Computed values

[HISS] an O vacancy near the interface of amorphous HfO2 on amorphous InGaZnO4, 4.1 Å into the amorphous InGaZnO4 from interface 2, at a site bonded to 1 Ga + 3 In, Fermi level at the VBM of amorphous InGaZnO4, against O2 molecules (remark: one site in one model; the defect moves or rebonds away from this site; a nearby site is lower; a lower state of another sort isn't counted; a lower structure may be missing; not checked against measurements): formation energy, charge state +2 = -3.26 eV
[DFT (r2SCAN)] amorphous In-Zn-O with In:Zn = 1:3, In atom (bonded to 5 O; 3.04 Å from the defect) at interstitial H (charge -1; as H on metal; nearest metals Zn at 1.7 Å, Zn at 1.7 Å, In at 2.6 Å, Zn at 2.8 Å and Zn at 3.0 Å) (remark: such values missed their lab check, which had only other elements; a learned potential made the glass; usually not the lowest form at this charge; includes a lasting rearrangement of the glass): ¹¹⁵In NMR quadrupolar coupling parameter C_Q = -313 MHz, electric-field-gradient (EFG) asymmetry η = 0.58
[r2SCAN+rVV10] CoSi2(111) (bare, Si-Co-Si termination), Cl atom (bonded to Si and Co of the surface) of reacted SiMe2Cl2 (split into C2H6ClSi (on Co) and Cl (on Co and Si)), θ = 0.91 nm⁻² (remark: other products may be lower): adsorbate–substrate bond distance d(Cl–Si) = 2.17 angstrom, adsorbate–substrate bond distance d(Cl–Co) = 2.39 angstrom, vertical offset Δz from the highest non-H atom of the pre-adsorption surface = 1.7 angstrom
[PBE0-D3(BJ)//ωB97X-D3(BJ)] gas-phase ion-pair formation e⁻ + IrCp(SMe2) → Ir(SMe2)⁺ + Cp⁻ + e⁻ (remark: not checked against measurements; a ground state's spin is unsure): 0 K thermochemical limit for the reaction = 8.51 eV